Computed values

According to rVV10, PtTeO3 (P21/m) (remark: doubtful) has a reciprocal of the direction-averaged inverse hole effective mass of 2.065 mₑ.
At the DFT (LDA) level, ordered In0.8Al0.2N (I-4m2) (remark: doubtful: the gap is so narrow that the bands may be inverted) shows a reciprocal of the direction-averaged inverse hole effective mass of 0.113 mₑ.
At the DFT-HSE06 level, SrY2Te4 (P2/m) shows a reciprocal of the direction-averaged inverse hole effective mass of 0.344 mₑ.
At the DFT-r2SCAN level, Sc2TiGeO7 (Cm) (remark: doubtful) shows a reciprocal of the direction-averaged inverse hole effective mass of 4.557 mₑ.
According to rVV10, SiGeS4 (P21) (remark: doubtful) has a reciprocal of the direction-averaged inverse hole effective mass of 1.528 mₑ.
At the DFT-PBEsol level, Lu3InO4F4 (P1) (remark: doubtful) shows a reciprocal of the direction-averaged inverse hole effective mass of 1.802 mₑ.
According to DFT-r2SCAN, YGaO3 (R3c) has a reciprocal of the direction-averaged inverse hole effective mass of 2.273 mₑ, a modulus of rigidity (Hill average) of 76.88 GPa, a Hill-averaged Young's modulus of 197.5 GPa, a highest Gamma-point phonon wavenumber of the calculated cell of 697.9 cm-1, a mixing enthalpy with respect to R-3c Ga2O3 and R-3c Y2O3 of 0.360 meV/atom and a ν_VRH of 0.285.
At the vdW-DF2 level, LiSeAsS (Pm) shows a reciprocal of the direction-averaged inverse hole effective mass of 0.430 mₑ.
According to DFT (LDA), YSc2In3Se6 (C2/m) (remark: doubtful: the gap is so narrow that the bands may be inverted) has a reciprocal of the direction-averaged inverse hole effective mass of 0.195 mₑ.
At the DFT-PBEsol level, KCs2P (Fm-3m) shows a reciprocal of the direction-averaged inverse hole effective mass of 0.843 mₑ, an elastic stiffness constant C11 of 12.51 GPa, an elastic stiffness constant C12 of 14.24 GPa and an elastic stiffness constant C44 of 12.92 GPa.
According to DFT-r2SCAN, MgThN2 (Pmmn) has a reciprocal of the direction-averaged inverse hole effective mass of 1.275 mₑ.
According to DFT-HSE06, PbGe3Se2Te2 (Cm) (remark: doubtful) has a reciprocal of the direction-averaged inverse hole effective mass of 0.264 mₑ.
At the r2SCAN+rVV10 level, ZnTlInSnP4 (I-4) shows a reciprocal of the direction-averaged inverse hole effective mass of 0.124 mₑ and a mixing enthalpy with respect to I-42m ZnIn2SnP4 and I-42m ZnTl2SnP4 of 0.509 meV/atom.
According to DFT-r2SCAN, Sc2InYN4 (R3m) (remark: doubtful) has a reciprocal of the direction-averaged inverse hole effective mass of 0.425 mₑ.
According to DFT-r2SCAN, Ag2LuGaSe4 (I-4) has a reciprocal of the direction-averaged inverse hole effective mass of 2.110 mₑ.
At the rVV10 level, Hg3GeO4 (P1) (remark: doubtful) shows a reciprocal of the direction-averaged inverse hole effective mass of 1.110 mₑ.
According to DFT-HSE06, Cd2Si2P3As (C2) has a reciprocal of the direction-averaged inverse hole effective mass of 0.264 mₑ, a modulus of rigidity (Hill average) of 41.39 GPa, a Hill-averaged Young's modulus of 105.8 GPa, a highest Gamma-point phonon wavenumber of the calculated cell of 486.8 cm-1, a ν_VRH of 0.278 and an isotropic aggregate VP of 5.624 km s⁻¹.
At the DFT-PBEsol level, Al3PAs2 (Pmm2) shows a reciprocal of the direction-averaged inverse hole effective mass of 0.395 mₑ, a modulus of rigidity (Hill average) of 41.58 GPa, a Hill-averaged Young's modulus of 105.7 GPa, a ν_VRH of 0.271 and an empirically estimated Vickers hardness of 6.278 GPa.
According to DFT-PBEsol, Na2LiSb (P63/mmc) has a reciprocal of the direction-averaged inverse hole effective mass of 0.316 mₑ, a modulus of rigidity (Hill average) of 17.60 GPa, a Hill-averaged Young's modulus of 42.26 GPa, an elastic stiffness constant C11 of 53.28 GPa and an elastic stiffness constant C12 of 12.21 GPa.
According to DFT-HSE06, InGa5NP4As (R3) has a reciprocal of the direction-averaged inverse hole effective mass of 0.267 mₑ and a mixing enthalpy with respect to R3 In6NP4As and R3 Ga6NP4As of 2.814 meV/atom.
According to DFT-r2SCAN, BeHg2ZnS4 (P3m1) has a reciprocal of the direction-averaged inverse hole effective mass of 0.362 mₑ.
According to DFT-r2SCAN, BaZrSb2O8 (P-3m1) (remark: doubtful) has a reciprocal of the direction-averaged inverse hole effective mass of 2.686 mₑ.
At the DFT (LDA) level, SrInClBr2 (P21/m) (remark: doubtful) shows a reciprocal of the direction-averaged inverse hole effective mass of 5.001 mₑ.
At the HLE16 level, Li3YSc2S3Te3 (P31m) shows a reciprocal of the direction-averaged inverse hole effective mass of 0.473 mₑ.